The 90° (pure edge) dislocation with a ⟨100⟩-type Burgers vector in Nb in Im-3m, no. 229 (b = ⟨100⟩, ξ ∥ ⟨011⟩, (011) glide plane, periodic array of dipoles with cores spaced 21 Å) was studied in GGA-PBEsol (remark: not checked against measurements), where its core energy (core radius b) equals 0.479 eV/Å, its line energy (core and elastic parts) equals 1.239 eV/Å, its prelogarithmic elastic factor equals 0.253 eV/Å and its excess volume per unit length equals 2.1 Å³/Å.
(111) cleavage through a layer of substitutional Zn on Cu sites in Cu in Fm-3m, no. 225 (4.52 Zn atoms/nm² (1 per 4 primitive surface cells), charge-neutral supercell, cleaved between atomic layers 2.06 Å apart) was studied in RPBE on rescaled r2SCAN geometries (remark: not checked against measurements), where its change in the rigid work of separation per Zn atom (from the pure crystal's) equals -0.20 eV, its peak traction (in rigid separation, estimated at r2SCAN's peak opening) equals 16.2 GPa and its relative change in the peak traction (from the pure crystal's, estimated at r2SCAN's peak opening) equals -6.5 %.